Simulation summary

Q: What does r2SCAN give for Y3Sc5 (Pmm2)?
A: The magnetization is 0.27 T and the spin polarization at the Fermi level is -5 %.

Q: What does r2SCAN give for Ag2AuF3 (C2/m)?
A: The magnetization is 0.085 T and the spin polarization at the Fermi level is -70 %.

Task: estimate the r2SCAN result for orthorhombic Co3Ni3Ta2 (Pmmm).
Answer: magnetization 0.095 T and spin polarization at the Fermi level -92 %

Task: estimate the r2SCAN+U result for tetragonal AlMg30NiO32 (P4/mmm).
Answer: magnetization 0.020 T